DFT results

* Fe2PtCo in Pmmm, (110) surface, 8.5 Å film: GGA-PBEsol average distance from each atom to its closest neighbor 2.433 Å, slab thickness between the outermost nuclei 6.558 Å, min. internuclear distance 2.359 Å
* ordered Hf0.5Zr0.5O2 in P-4m2, neutral hafnium monovacancy, 24-atom supercell: revPBE net magnetic moment of the simulation cell (spin only) 4 Bohr magnetons, largest atomic spin magnetic moment 0.660 Bohr magnetons
* Cs2Rb2Cl3Br in Pmm2, under +0.8% of biaxial strain in the (100) plane ({110} on the underlying tetragonal axes): HSE calculated max. energy gap near EF 5.789 eV, calculated energy separation between the highest filled and lowest empty states 5.789 eV
* GaInSSe in P-6m2, neutral selenium monovacancy, 32 atoms per supercell, pure elements as reference: r²SCAN+D4 (remark: doubtful: it includes the strain energy of another functional's geometry) formation energy 2.02 eV
* YLu2N3 in Immm, neutral yttrium-on-lutetium antisite, 30-atom supercell: GGA-PBE (remark: doubtful) calculated energy separation between the highest filled and lowest empty states 0.016 eV
* Mg5Au in R32: rVV10 (remark: doubtful) DOS within ~0.4 eV of EF 0.345 states/eV per atom
* Ni4PtFe5(110) surface in Pmmm, 4.2 Å thin film: GGA-PBE average distance from each atom to its closest neighbor 2.440 Å, slab thickness between the outermost nuclei 2.332 Å, min. internuclear distance 2.409 Å
* Ga2Au(111) surface in Fm-3m, 3.5 Å thin film: r²SCAN (remark: doubtful: it includes the strain energy of another functional's geometry) γ_surf 0.62 J/m²
* Ni2Fe2Mn in I4mm: vdW-DF2 (remark: doubtful: it includes the strain energy of another functional's geometry) enthalpy of formation 0.14 eV per atom
* NiCoMo6B6 in C2/m: AM05 (remark: doubtful: it includes the strain energy of another functional's geometry) enthalpy of formation -0.59 eV per atom
* lithium nitrate in R-3c, manganese substituting for lithium, sublattice concentration 1/8: GGA-PBEsol net magnetic moment of the simulation cell (spin only) 4 Bohr magnetons, largest atomic spin magnetic moment 4.242 Bohr magnetons
* ordered MoS1.5Se0.5 in P-1, iron substituting for molybdenum (next to 4 S and 2 Se), sublattice concentration 1/8: GGA-PBEsol calculated energy separation between the highest filled and lowest empty states 0.016 eV